DFT results

Compound & System & Functional & Remark & PL FWHM (0 K, hole capture, initial charge 0) [eV] \\
\hline
monoclinic HfO$_{2}$ & complex formed by a Zr substitutional on Hf and the H interstitial (Zr$_{\mathrm{Hf}}$–H$_{\mathrm{i}}$), spin magnetic moments of 0 and 1 μB in charge states +1 and 0, respectively & r²SCAN & one charge is never the lowest (negative U); the host also self-traps holes; such values missed their lab check & 0.52 \\